First-principles data

Calculations on Mg6Zn5 [C2/m] with r2SCAN yield a R(450 nm) of 79 %, a R(550 nm) of 81 %, a R(633 nm) of 82 % and a R(650 nm) of 82 %.
With r2SCAN, we obtain for orthorhombic Pd2Pt3Zn [Fddd, orthorhombic] a R(450 nm) of 64 %, a R(550 nm) of 68 %, a R(633 nm) of 71 % and a R(650 nm) of 72 %.
With r2SCAN, we obtain for orthorhombic Dy2NiSn6 [Cmmm, orthorhombic] a R(450 nm) of 53 %, a R(550 nm) of 57 %, a R(633 nm) of 61 % and a R(650 nm) of 61 %.
Calculations on Zr5Ru6Al [Immm] with r2SCAN yield a R(450 nm) of 50 %, a R(550 nm) of 49 %, a R(633 nm) of 51 % and a R(650 nm) of 51 %.
Calculations on tetragonal InGa2Sn2 [P4/mbm, tetragonal] with r2SCAN yield a R(450 nm) of 88 %, a R(550 nm) of 87 %, a R(633 nm) of 87 % and a R(650 nm) of 87 %.
With r2SCAN, we obtain for hexagonal BaRh6Si4 [P-6m2, hexagonal] a R(450 nm) of 48 %, a R(550 nm) of 56 %, a R(633 nm) of 57 % and a R(650 nm) of 57 %.
With r2SCAN, we obtain for hexagonal Pd2ZrAl [P63/mmc, hexagonal] a R(450 nm) of 51 %, a R(550 nm) of 45 %, a R(633 nm) of 38 % and a R(650 nm) of 36 %.
Calculations on monoclinic Pd2Cu6Ge [C2/m, monoclinic] with r2SCAN yield a R(450 nm) of 57 %, a R(550 nm) of 59 %, a R(633 nm) of 65 % and a R(650 nm) of 66 %.
Calculations on tetragonal La2NiPtC [P4/mmm, tetragonal] with r2SCAN yield a R(450 nm) of 43 %, a R(550 nm) of 48 %, a R(633 nm) of 48 % and a R(650 nm) of 48 %.
With r2SCAN, we obtain for PuPd2Si2 [I4/mmm] a R(450 nm) of 41 %, a R(550 nm) of 51 %, a R(633 nm) of 52 % and a R(650 nm) of 54 %.
With r2SCAN, we obtain for hexagonal Zr5Si3N [P63/mcm, hexagonal] a R(450 nm) of 48 %, a R(550 nm) of 47 %, a R(633 nm) of 48 % and a R(650 nm) of 48 %.
With r2SCAN, we obtain for monoclinic ScHf5N6 [C2/m, monoclinic] a R(450 nm) of 83 %, a R(550 nm) of 94 %, a R(633 nm) of 95 % and a R(650 nm) of 95 %.
With r2SCAN, we obtain for tetragonal Y2PdPt3Ge4 [P-4m2, tetragonal] a R(450 nm) of 40 %, a R(550 nm) of 45 %, a R(633 nm) of 56 % and a R(650 nm) of 56 %.
Calculations on rhombohedral Mg4RhPt2Au [R-3m, rhombohedral] with r2SCAN yield a R(450 nm) of 63 %, a R(550 nm) of 61 %, a R(633 nm) of 64 % and a R(650 nm) of 65 %.
With r²SCAN+rVV10, we obtain for tetragonal GaSn2Sb [I-42d, tetragonal] a R(450 nm) of 48 %, a R(550 nm) of 45 %, a R(633 nm) of 44 % and a R(650 nm) of 44 %.
Calculations on rock-salt NbC with r2SCAN yield a R(450 nm) of 33 %, a R(550 nm) of 43 %, a R(633 nm) of 47 % and a R(650 nm) of 49 %.
Calculations on orthorhombic ScZrPd2 [Cmcm, orthorhombic] with r2SCAN yield a R(450 nm) of 37 %, a R(550 nm) of 44 %, a R(633 nm) of 58 % and a R(650 nm) of 58 %.
With r2SCAN, we obtain for tetragonal Y5Ru4Cu [P4/mmm, tetragonal] a R(450 nm) of 37 %, a R(550 nm) of 52 %, a R(633 nm) of 49 % and a R(650 nm) of 50 %.
Calculations on tetragonal Pd2CuBi [P4/mmm, tetragonal] with r2SCAN yield a R(450 nm) of 58 %, a R(550 nm) of 61 %, a R(633 nm) of 64 % and a R(650 nm) of 65 %.
Calculations on Cu3TiTe3Se [R3m] with r²SCAN+rVV10 yield a R(450 nm) of 32 %, a R(550 nm) of 39 %, a R(633 nm) of 35 % and a R(650 nm) of 33 %.
Calculations on orthorhombic CaCoGe2 [Cmcm, orthorhombic] with r2SCAN yield a R(450 nm) of 36 %, a R(550 nm) of 38 %, a R(633 nm) of 48 % and a R(650 nm) of 49 %.
With r2SCAN, we obtain for orthorhombic TiTa2P [Cmcm, orthorhombic] a R(450 nm) of 50 %, a R(550 nm) of 52 %, a R(633 nm) of 54 % and a R(650 nm) of 54 %.
Calculations on hexagonal Zr6Al2P [P-62m, hexagonal] with r2SCAN yield a R(450 nm) of 41 %, a R(550 nm) of 48 %, a R(633 nm) of 57 % and a R(650 nm) of 57 %.
With r2SCAN, we obtain for tetragonal Sr2IrCuN [P4/mmm, tetragonal] a R(450 nm) of 48 %, a R(550 nm) of 50 %, a R(633 nm) of 54 % and a R(650 nm) of 54 %.